Computed values

When trigonal AlGaZnAs2Se (P3m1, #156) (light: 638, lifetime: 1, gap: HSE06, bands: semilocal) is calculated with AMSET (on r2SCAN's bands), the μe in the photovoltaic cell is 1407.1 cm²/Vs and the hole mobility μp in the solar cell is 122.3 cm²/Vs.